DFT results

Q: What does DFT (r2SCAN) give for SnAgCu4 in No. 216?
A: The Cu 3d PDOS at EF (states/eV/Cu atom) is 0.13, the Ag 4d PDOS at EF (states/eV/Ag atom) is 0.082, the Sn 5s PDOS at EF (states/eV/Sn atom) is 0.070 and the Sn 5p PDOS at EF (states/eV/Sn atom) is 0.83.